Computed values

We ran B3LYP-D4/C-PCM on the intermediate in the aqueous cleavage of the Si-O bond of Si(OSi(OH)3)F2-OSi(OH)3 (a cluster model of SiO2) by OH⁻ (3 further explicit waters, etchant at 1 mol/L, associative path; at this point: adduct) and found that its silicon–oxygen separation along the bond to the leaving group is 1.659 Å.
We ran HSE06 on r²SCAN geometries on an O atom (bonded to 3 In at 2.08 to 2.14 Å) in amorphous oxide with a metal composition of In:Ga:Zn = 5:1:3 (melt-quench model no. 4, without defects) (remark: such values missed their lab check; a learned potential made the glass; the sign means little, as η is near 1) and found that its ¹⁷O QCC (C_Q) is -5.26 MHz.